DFT results

decomposition of Al(CH3)2Cl* to Al(CH3)Cl* + CH3* on Al-terminated RuAl(100) with an overlayer of 14.9 Al atoms nm⁻², simulation cell of 1.07 nm² in the surface plane | optB88-vdW//rev-vdW-DF2 (remark: the same calculation in rev-vdW-DF2 missed its lab check on clean surfaces' barriers; the barrier may be too high, as the path starts above the reactants' lowest state; the layer is metastable; no saddle was found on the path) | forward barrier on the proposed reaction coordinate, measured from the adsorbed reactant 0.34 eV | apparent barrier along the proposed path, referenced to the gas-phase reactant -0.92 eV | change in energy of the proposed path's highest point on going from the clean to the covered surface, both measured from the gas 0.06 eV
elementary step N2O* → N2* + O* on CH2CHCHCH2-covered Mo(110) with 1.8 preadsorbed CH2CHCHCH2 per nm², simulation cell of 1.12 nm² in the surface plane | r2SCAN+rVV10//rev-vdW-DF2 (remark: the same calculation in rev-vdW-DF2 missed its lab check on clean surfaces' barriers; the layer rearranges into a higher form than its reference, and a lower one may exist; an adsorbed state may be short-lived; it may split as it lands; the layer has a lower arrangement that the search missed; no saddle, as the path falls straight to the products; the top lies below the separated reactants or products) | forward barrier on the proposed reaction coordinate, measured from the adsorbed reactant -0.10 eV
Br loss from SiBr2CH3* to give SiBrCH3* and Br* on the Si-terminated (10-11) facet of hexagonal-phase MoSi2 | r2SCAN+rVV10//rev-vdW-DF2 (remark: the same calculation in rev-vdW-DF2 missed its lab check; no saddle, as the path falls straight to the products) | forward barrier on the proposed reaction coordinate, measured from the adsorbed reactant 0.12 eV
I loss from SiIOCH(CH3)2* to give SiOCH(CH3)2* and I* on Si-terminated C49-TiSi2(021) (a axis shortest, b axis longest) | RPBE//rev-vdW-DF2 (remark: the surface itself rearranges; no saddle, as the path falls straight to the products) | forward barrier on the proposed reaction coordinate, measured from the adsorbed reactant 0.26 eV